Computed values

1. α-Ga2O3:Ti (R-3c) with Ti_Ga on 3.12% of Ga sites, 1.3×10²¹ cm⁻³, neutral dopants repeated periodically, r2SCAN lattice constants of the undoped host, site symmetry 1, SOC neglected: HSE06 on r²SCAN geometries (remark: not checked against measurements; another form is close in energy, and other methods may prefer it) valence-band shift ΔEv relative to the undoped crystal, aligned at the host cores -0.015 eV, band-unfolding weight of the VBM state 97 %, Ti character of the VBM 0.1 %, VBM spin splitting (minority − majority) 0.005 eV, doping-induced conduction band edge shift (aligned at the host cores) 0.104 eV, spectral weight retained by the conduction band edge 97 %
2. α-cristobalite SiO2(101) slab terminated with Cl at an areal density of 4.9 nm⁻², etch step (*O)SiCl3 + HCl(g) → *OH + SiCl4(g) (HCl breaking the last Si-O back bond; once the site has reacted with 2 HCl), simulation box with 1.63 nm² in-plane area: HSE06-D3(BJ)//r²SCAN+rVV10 lowest unoccupied orbital energy ε_LUMO of the slab relative to E_vac (post-step, any volatile product removed) -1.56 eV
3. MoN (space group Pnma), Ir migration by the vacancy mechanism, on Mo's site, paired with a vacancy of Mo, axes b < c < a, rich limits set by the pure elements or spontaneous vacancies, ignoring other compounds: optB86b-vdW on r²SCAN geometries (remark: the same calculation in r2SCAN missed its lab check; the perfect host can distort, which makes this less sure; diffusion in real samples may be far faster) Mo-rich activation energy for diffusion via equilibrium vacancies 3.56 eV, N-rich activation energy for diffusion via equilibrium vacancies 2.48 eV
4. clean ZrN(100) surface, ordered monolayer of the carboxylic acid C19H38O2 (R-COOH → RCOO* + ½ H2, R = octadecyl), 4.77 molecules/nm², 1 per cell: optB88-vdW on rev-vdW-DF2 geometries (remark: this kind of calculation missed its lab check; such changes were mostly too negative; noisy by about 0.05 eV) coating-induced work function change 0.23 eV
5. AlH(N(CH3)2)2 adsorbed on Al-terminated D023-ZrAl3(110): r²SCAN+rVV10//rev-vdW-DF2 (remark: the same calculation in rev-vdW-DF2 missed its lab check on binding energies) adsorption free energy in the harmonic approximation at 200 °C and 10 Pa -1.73 eV, adsorption free energy in the harmonic approximation at 300 °C and 10 Pa -1.42 eV, adsorption free energy in the harmonic approximation at 400 °C and 10 Pa -1.10 eV
6. Si(100)-(2×1):Cl with one Cl on each dimer atom, etch step (*Si)SiCl3 + F(g) → *Si• + SiCl3F(g) (F• breaking the last Si-Si back bond; once the site has reacted with 2 Cl2), periodic surface cell, 1.18 nm² in area: RPBE//r²SCAN+rVV10 (remark: r2SCAN+rVV10 missed its lab check on barriers; includes the strain of a crowded layer; no saddle was found; semilocal DFT tends to lower or remove radicals' barriers) overall barrier height with desorption, max(Ej − Ei) for state j after state i 0.00 eV
7. Ru/Ag(111) (single adatom, 3% biaxial compression): r²SCAN+rVV10 (remark: this method missed its lab check on metal adatoms) E_ads (vs. isolated atom, negative = bound) -2.543 eV
8. HfS2 (P-3m1) with 2.08% N substitution for S (6.2×10²⁰ cm⁻³), layered bulk, periodic dopants (q = 0), undoped r2SCAN+rVV10 cell, w/o SOC: TASK on r²SCAN+rVV10 geometries (remark: not checked against measurements) doping-induced shift of the lowest level of the split conduction band edge -0.051 eV, unfolded spectral weight of the lowest component of the split conduction band minimum 64 %, ΔE of the second-lowest split CBM level (doped minus undoped) 0.358 eV, spectral weight carried by the second-lowest level arising from the conduction-band-edge splitting 20 %, ΔE on doping (3rd-lowest sublevel of the split CB edge) 0.547 eV, percentage spectral weight of the third-lowest split CBM level 11 %
9. zinc-blende CdTe (space group F-43m), Ti on Cd's site, net spin 1 μB at charge +1 and 2 μB at charge 0: HSE06 + one-dimensional multiphonon theory (remark: other routes probably dominate; such values missed their lab check badly, and real capture can be far faster) direct MPE electron capture cross section at 300 K (initial charge +1) 3.5e-20 cm², direct MPE electron capture cross section at 150 K (initial charge +1) 1.6e-22 cm², direct MPE electron capture cross section at 450 K (initial charge +1) 4e-19 cm², nonradiative electron capture coefficient at 300 K, direct multiphonon emission, for a center initially in charge state +1 1.3e-12 cm³/s, Ea of the electron capture cross section around 300 K, defect initially in charge state +1 0.18 eV, hole capture cross-section σp at 300 K via direct multiphonon emission, defect charge q = 0 before capture 3.3e-24 cm²
10. amorphous In-Ga-Zn oxide (In:Ga:Zn = 3:1:1), O atom (bonded to 3 In and 1 Ga; 3.12 Å from the defect) at an O vacancy holding one H (charge +1; as H on metal; the missing O was bonded to 2 In and 2 Zn; nearest metals Zn at 1.7 Å, Zn at 1.8 Å, In at 2.5 Å, In at 2.7 Å and Zn at 3.6 Å): r²SCAN (remark: not checked against measurements; a learned potential made the glass; without the cell's charged background, about 0.2 eV higher per unit of positive charge; with the core hole its sign may differ) ΔEB(O 1s, initial state) with respect to the pristine-film O average -0.07 eV, defect-induced initial-state shift in the O 1s binding energy of the same atom 0.19 eV
11. an antiparallel bilayer of MgCl2 on PtSe2 with its upper layer shifted 5/6 of the cell's long diagonal from AbC CbA stacking, sites lettered from the bottom, anions in capitals, strained to a common lattice, AbC AcB is at 1/3: r²SCAN+rVV10 (remark: not checked against measurements) relative energy ΔE (reference: AbC AcB stacking) 32.85 meV per unit cell, d_int (distance between the layers' facing atomic planes) 3.564 Å, dipole potential step (upper vacuum relative to lower vacuum) 106.8 mV
12. wurtzite BeO (space group P63mc), vacancy of O next to interstitial H, charge -1, Cs symmetry, local vibrational mode: the 2nd highest of 3: HSE06 at r²SCAN's lattice harm. freq. 1695 cm-1
13. hydroxylated anatase TiO2 (001) facet with 4.7 singly coordinated OH groups per nm², N atom (bonded to 2 C and Si, and to Ti of the surface) of intact adsorbed trimethyl(pyrrolidino)silane, adsorbate coverage of 0.78 per nm²: PBEsol ΔSCF on r²SCAN+rVV10 geometries (remark: not checked against measurements; the real surface's full reconstruction is left out; at best metastable, as a reacted form is lower) core-level N 1s binding-energy shift (relative to N bonded to 2 C and Si in gaseous SiMe3(NC4H8)) 0.48 eV
14. β-phase Si3N4(0001) with 6.0 OH and 6.0 NH per nm² and 2.7 HCl per nm² adsorbed on it, removal of one surface atom as NH3(g), periodic surface cell, 1.50 nm² in area: RPBE//r²SCAN+rVV10 (remark: not checked against measurements; a rebuilt layer, which a real surface needn't reach; an upper bound; the starting surface has a lower form) lowest removal energy found among the sites, with any ligands supplied by the surface 0.88 eV
15. amorphous In-Zn oxide (In:Zn = 5:1), O atom (bonded to 3 In and 1 Zn; to 2 In and 1 Zn without the defect; 3.00 Å from the defect) at an O vacancy (charge +2; the missing O was bonded to 4 In; nearest metals In at 2.4 Å, In at 2.4 Å, In at 2.5 Å, In at 2.6 Å and Zn at 3.7 Å): LAK on r²SCAN geometries (remark: such values missed their lab check; a learned potential made the glass; the sign means little, as η is near 1) NQCC C_Q for ¹⁷O -2.58 MHz
16. amorphous multicomponent oxide with In, Ga and Zn cations in a mole ratio of 2:3:1, In atom (neighbours O at 2.11, 2.22, 2.27 and 2.42 Å; nearest metal Zn at 3.22 Å; 2.07 Å from the defect) with the most spin in its sphere at an O vacancy holding one H (charge 0; as H on metal; the missing O was bonded to 1 In, 1 Ga and 1 Zn; nearest metals Ga at 1.9 Å, Zn at 2.0 Å, In at 2.1 Å, In at 3.2 Å and In at 3.2 Å): HSE06 on r²SCAN geometries (remark: a learned potential made the glass; it may ionize in a larger cell; this form is never the stable one in HSE06) s-projected atomic spin population (PAW sphere) 0.281 electrons, on-site p spin magnetisation within the PAW radius 0.068 electrons, local d spin magnetization in the PAW sphere 0.001 electrons